B2GP-PLYP-D3(BJ)//ωB97X-D3(BJ) gives the gas-phase dissociation MgH(iPr) → Mg(iPr) + H (remark: not checked against measurements) a bond dissociation energy (BDE) at 0 K of 2.77 eV.
PBE0-D3(BJ)//ωB97X-D3(BJ) gives the dissociation of gaseous Co(SiH₃)(CO)₂ into Co(CO)₂ and SiH₃ (remark: not checked against measurements; the double hybrid and the other functionals disagree; a ground state's spin is unsure) a bond dissociation energy (BDE) at 0 K of 1.92 eV.